Computed values

Ca3 Ge1 O8 Si1 Sr1 in #5; DFT (r2SCAN); Γ-point frequency of the computational cell's topmost phonon branch: 901.4 cm^-1; E_mix (ref. Sr4SiGeO8 and Ca4SiGeO8, both F222): 3.844 meV atom⁻¹
bismuthinite (Bi2S3); r²SCAN+D3(BJ); Γ-point frequency of the computational cell's topmost phonon branch: 306.6 cm^-1
Ba2 Br1 C1 Cl1 N2 in #8; DFT (LDA); Γ-point frequency of the computational cell's topmost phonon branch: 2049 cm^-1; E_mix (ref. Ba2CN2Br2 and Ba2CN2Cl2, both C2/m): 7.37 meV atom⁻¹
Hg1 O6 Ti2 Zn1 in #146; hybrid DFT (HSE06); Γ-point frequency of the computational cell's topmost phonon branch: 707.4 cm^-1